Calculated properties

CaP$_{2}$ (P2$_{1}$/c, No. 14) by DFT-r2SCAN => Bader volume averaged over Ca sites 14.0 Å3, Bader volume averaged over P sites 26.1 Å3